Compound & Case & Functional & Remark & Electric quadrupole interaction constant C_Q(⁶⁷Zn) [MHz] \\
\hline
am-InGaZnO4 & Zn atom (bonded to 4 O; 2.60 Å from the defect) at interstitial H (charge -1; as a hydroxyl; nearest metals Ga at 2.6 Å, Zn at 2.6 Å, Zn at 2.7 Å, In at 3.0 Å and Ga at 3.2 Å) & HSE06 on r²SCAN geometries & such values missed their lab check; a learned potential made the glass; it may ionize in a larger cell; metals trap two of the electrons, and in HSE06 such forms are almost never as stable as charge +1; includes a lasting rearrangement of the glass & 24.6 \\